K2PbSSe in P-1, no. 2 by HSE06 -> theoretical largest spacing between adjacent energy levels near the Fermi level 1.725 eV, theoretical electronic gap between occupied and empty levels 1.725 eV
Mn2FeNi2 in C2/m by PBEsol -> density of states within about 0.4 eV of the Fermi energy 1.326 states/eV per atom, near-EF spin polarization -9.99 %, largest single-site spin moment (m_max) 2.316 μB, E_mix (ref. Mn2Fe3 and Mn2Ni3, both R-3m) -1.854 meV per atom